Simulation summary

We ran SevenNet-0 (machine-learned potential) on lonsdaleite germanium(10-11) surface (hydrogen-terminated film, 7.7 Å thick) and found that its surface energy referenced to the bulk and molecular H$_2$ is 0.148 J m-2.
We ran optB88-vdW on zincblende SnGe(110) surface (hydrogen-terminated film, 11.0 Å thick) (remark: doubtful: it includes the strain energy of another functional's geometry) and found that its surface energy referenced to the bulk and molecular H$_2$ is 0.524 J m-2.